First-principles data

We ran HISS on H_i near the SiO2/4H-SiC(11-20) interface (1.5 Å into the 4H-SiC from interface 1, bonded to 1 C + 1 Si at charge +1, bonded to 2 Si at charge -1) (remark: one site in one model; shallow levels aren't counted) and found that its stable charge state at the VBM of 4H-SiC is 1 e and its equilibrium defect charge with EF aligned to the bottom of the conduction band of 4H-SiC is -1 e.